{"compound": "Ga₃AlP₄", "space_group": "I4̄2m, #121", "method": "ensemble Monte Carlo (on r²SCAN's valleys corrected by HSE06)", "drift velocity of electrons at 100 kV/cm and 600 K [10⁷ cm/s]": 0.65}
{"compound": "Cu₂AlBS₄", "space_group": "I4̄, #82", "method": "ensemble Monte Carlo (on r²SCAN's valleys corrected by HSE06)", "drift velocity of electrons at 100 kV/cm and 600 K [10⁷ cm/s]": 0.78}